{"compound": "Cl2NiO2Sr2", "space_group": "I4/mmm", "system": "AFM, alternating (110) planes", "method": "r2SCAN", "net moment [μB/atom]": 0.00}
{"compound": "Ba3FeSn2O9", "space_group": "P-3m1", "method": "LDA (VWN)", "net moment [μB/atom]": 0.27}